{"formula": "gaseous PO2⁺", "case": "singlet, cation of: phosphorus dioxide", "xc": "ωB97X-D3(BJ)", "vibrational zero-point energy [eV]": 0.211}
{"formula": "the gas-phase reaction Cl2 → 2 Cl", "xc": "ωB97M-V//PBE0-D3(BJ)", "remark": "not checked against measurements", "ΔH_rxn at 298 K [kJ mol⁻¹]": 244.9}